DFT results

## hexagonal La2O3 (P-3m1), Fe on La's site, charge +3, spin 2, about C1 symmetry, nucleus: La with 7 O at 2.31 to 2.71 Å, 6.01 Å from the atom with the most spin
HSE06 results
remark: hardly checked against measurements for such a metal; this charge is never the stable one; a lower, rearranged state exists; the isotropic part lacks core polarization
¹³⁹La isotropic hyperfine coupling constant: 1.99 MHz
¹³⁹La dipolar hyperfine term A_dip (A∥ = A_iso + 2A_dip): 8.43 MHz